First-principles data

Formula  Symmetry  System  Functional  Remark  Result
PtAl2  Fm-3m  N migration by the interstitial mechanism, under 1 bar of N2, as if the solution stayed dilute and no compound formed  PBEsol + harmonic transition-state theory on rescaled r2SCAN geometries and vibrations  not checked against measurements; a lower, broken-up form of the interstitial isn't counted  log₁₀ of the permeability Φ (atoms m⁻¹ s⁻¹) at 100 °C -3.1; log₁₀ of the permeability Φ (atoms m⁻¹ s⁻¹) at 400 °C 6.4; log₁₀ of the permeability Φ (atoms m⁻¹ s⁻¹) at 800 °C 11.0
W(110) with its terrace covered by 3.5 Cl per nm²  -  etch step *WOCl3 + *Cl → WOCl4(g) (the W is an adatom, and takes Cl from the terrace), cell area 1.13 nm²  RPBE//r2SCAN+rVV10  not checked against measurements; its electronic state is in doubt  desorption energy of the gaseous product from its lowest adsorbed form found 2.51 eV
ScRh$_{3}$  Pm-3m  J ∥ [10-1] on (111), single crystal, Fuchs-Sondheimer-type diffuse surfaces with p = 0  r2SCAN + a Boltzmann size-effect model  not checked against measurements; its bulk resistivity comes from a calculation that missed its lab check  ρ(295 K) of a square wire, w = h = 5 nm 29.2 micro-ohm cm; ρ(295 K) of a square wire, w = h = 10 nm 21.7 micro-ohm cm; ρ(295 K) of a square wire, w = h = 20 nm 17.8 micro-ohm cm
gas-phase reaction CH3CH2OH + cyclo[CH2SiH2CH2SiH2] → CH3CH2OSiH2CH2SiH2CH3  -  second reactant: a molecular model of a carbosilane ring of two Si; surface modeled: a low-k organosilicate  ωB97M-V//ωB97X-D3(BJ)  not checked against measurements  H(products) − H(reactants) at 298 K -180.6 kJ/mol; free enthalpy of reaction Δ$_{r}$G at 100 °C and 1 bar -128.2 kJ/mol; free enthalpy of reaction Δ$_{r}$G at 200 °C and 1 bar -112.7 kJ/mol; free enthalpy of reaction Δ$_{r}$G at 300 °C and 1 bar -97.1 kJ/mol; free enthalpy of reaction Δ$_{r}$G at 400 °C and 1 bar -81.5 kJ/mol
gas-phase addition of H$_{2}$ to WOF$_{4}$ to form WH(OH)F$_{4}$  -  -  PBE0-D3(BJ)//ωB97X-D3(BJ)  not checked against measurements  H(products) − H(reactants) at 298 K 100.0 kJ/mol
hexagonal lanthanum sesquioxide  P-3m1  nitrogen hopping between interstitial positions, path: the lowest for long-range travel within one plane, charge -3  r²SCAN  a rival form or path lies close; not checked against measurements  energy barrier to migration with the cell volume changed hydrostatically by -1.5% 1.434 eV; energy barrier to migration with the cell volume changed hydrostatically by +1.5% 0.993 eV; migration energy at -2% biaxial strain in the (001) plane 1.016 eV; migration energy at +2% biaxial strain in the (001) plane 1.355 eV; minimum hopping barrier among orientations at ε = -1% under uniaxial stress σ ∥ [100] 1.135 eV; minimum hopping barrier among orientations at ε = +1% under uniaxial stress σ ∥ [100] 1.152 eV
clean Cu(111)  -  reaction HfCp(NMe2)3 → C11H22HfN3* + H* (by C-H scission; HfCp(NMe2)3 = (cyclopentadienyl)tris(dimethylamido)hafnium) at a full inhibitor layer of 1,3-dimethylimidazol-2-ylidene (bound by IMe → C5H7N2* + ½ H2; 3.4 per nm²), lateral cell area 1.48 nm², under 10 Pa of gas  transition-state theory on optB88-vdW//r2SCAN+rVV10  not checked against measurements; the inhibitors move aside, over an unknown barrier; with estimated vibrations  Arrhenius activation energy of the reaction from the adsorbed state at 250 °C 1.84 eV; log k (base 10, k in s⁻¹) for the surface reaction from the adsorbed state at 250 °C -5.0; log10 of the probability of reaction per gas-surface collision at 250 °C -15.4
brookite TiO2 with 1 Al for Ti and 1 Ta for Ti in 16 formula units  -  most stable configuration found, fully relaxed cell, P1 symmetry  r2SCAN+rVV10  not checked against measurements; the brookite cell's phonons weren't tested  avg. bond distance for Ti 1.943 Å; effective CN of Ti atoms 5.8; avg. bond distance for Ta 1.971 Å; effective CN of Ta atoms 5.9; avg. bond distance for Al 1.911 Å; effective CN of Al atoms 6
clean (100) facet of the cubic polymorph of TaN (distorted structure)  -  C atom (in C4F2; bonded to 2 C, and to Ta of the surface) of reacted hexafluorobutadiene (split into C4F2 (on N and Ta) and 4 × F (on Ta)), θ = 0.65 nm⁻²  RPBE ΔSCF on r2SCAN+rVV10 geometries  not checked against measurements; the thin slab distorts; the surface is metastable, as it has a lower form; the slab is probably too thin, so it may be 0.4 eV off; other products may be lower  core-level C 1s binding-energy shift (relative to C bonded to 2 C and F in gaseous C4F6, after adding the adsorbate-free surface's work function) -7.54 eV
reaction InFBr$_{2}$(g) → InFBr(g) + Br(g)  -  -  ωB97M-V//ωB97X-D3(BJ)  not checked against measurements  bond dissociation energy D_0 3.08 eV
non-crystalline HfO$_{2}$ layer over a non-crystalline SiO$_{2}$ underlayer  -  interstitial H (charge -1; 2.3 Å into the amorphous SiO2 from the interface; nearest its centre are H at 0.0 Å, Si at 1.5 Å and O at 2.4 Å) in a stack  PBEsol on HSE06 geometries  atoms' shifts narrowly missed their lab check; one small model of the interface  initial-state Si 2p binding energy shift due to the defect, for a single atom 1.5 Å from the defect centre -1.24 eV; defect-induced chemical shift of the oxygen 1s binding energy (initial state, one atom, lower-valued of 2 environments at 2.4 Å from the defect centre) -1.96 eV; defect-induced O 1s XPS binding energy shift in the initial-state approximation for the one atom of the higher-valued of 2 types located 2.4 Å from the center of the defect -0.79 eV; initial-state O 1s core-level shift (CLS) in binding energy due to the defect for a single atom at 2.6 Å from its centre (3rd highest in value of 3 inequivalent sites there) -0.58 eV; initial-state ΔBE(O 1s) due to the defect (single atom, 2nd highest ΔBE of 3 site types 2.6 Å from defect center) -0.40 eV; defect-induced chemical shift of the oxygen 1s binding energy (initial state, one atom, highest value among 3 environments at 2.6 Å from the defect centre) -0.15 eV
pristine TiN(100)  -  Cl atom (bonded to Ti of the surface) of the adsorbed product of the step MoO2Cl2 → MoO2Cl* + Cl*, θ = 0.86 nm⁻²  RPBE ΔSCF on r2SCAN+rVV10 geometries  not checked against measurements; the product may have lower forms  Cl 2p3/2 core-electron binding energy shift (ΔCEBE) relative to Cl bound to Mo in an isolated MoO$_{2}$Cl$_{2}$ molecule once the adsorbate-free substrate's work function is added -5.77 eV
amorphous InGaZnO_x (In/Ga/Zn molar ratio 1/1/2)  -  Zn atom (bonded to 3 O and 1 H; to 4 O without the defect; 1.82 Å from the defect) at an O vacancy holding one H (charge +1; as H on metal; the missing O was bonded to 1 In, 1 Ga and 2 Zn; nearest metals In at 2.0 Å, Zn at 2.3 Å, Zn at 2.4 Å, Ga at 2.7 Å and Zn at 3.5 Å)  r²SCAN  such values missed their lab check; a learned potential made the glass; includes a lasting rearrangement of the glass  nuclear quadrupole coupling constant C_Q of ⁶⁷Zn -29.7 MHz; EFG asymmetry parameter η 0.32
a-GaZnO (Ga:Zn = 1:1)  -  O atom (bonded to 2 Ga and 2 Zn; to 2 Ga and 1 Zn without the defect; 2.87 Å from the defect) at an O vacancy holding one H (charge +1; as H on metal; the missing O was bonded to 1 Ga and 3 Zn; nearest metals Zn at 1.7 Å, Zn at 1.8 Å, Zn at 2.6 Å, Ga at 3.2 Å and Ga at 3.2 Å)  r²SCAN  such values missed their lab check; a learned potential made the glass; includes a lasting rearrangement of the glass  ¹⁷O quadrupole coupling constant (C_Q) -4.40 MHz; EFG asymmetry parameter η 0.68
3C-carborundum  F-43m  interstitial gold (Au$_{\mathrm{i}}$), at the energy minimum of the migration path  GGA-PBEsol  not checked against measurements  defect relaxation volume in charge state +1 at E$_{F}$ = E$_{VBM}$ 17.3 Å³; Ω$_{rel}$ for q = +1 with E$_{F}$ at the conduction-band minimum 16.6 Å³
amorphous InGaZnO_x (In/Ga/Zn molar ratio 3/2/1)  -  In atom (bonded to 5 O; 3.52 Å from the defect) at an O vacancy holding one H (charge +1; as H on metal; the missing O was bonded to 2 In and 2 Ga; nearest metals Ga at 2.1 Å, In at 2.2 Å, In at 2.2 Å, Ga at 2.4 Å and In at 3.5 Å)  r²SCAN  not checked against measurements; a learned potential made the glass; without the cell's charged background, about 0.2 eV higher per unit of positive charge; with the core hole its sign may differ  initial-state In 1s binding energy relative to the average for indium in the defect-free film 0.38 eV; ΔE$_{B}$(In 1s, initial state) with respect to the same site in the defect-free cell 0.08 eV